Calculated properties

1. galena (PbS) in Fm-3m, Pt on Pb's site: DD-RSH-CAM nearest-neighbor Pt-S distance (charge state 0) 2.39 angstrom, displacement of Pt from the lattice site in charge state 0 0.00 angstrom, nearest-neighbor Pt-S distance (charge state -2) 2.29 angstrom, displacement of Pt from the lattice site in charge state -2 1.72 angstrom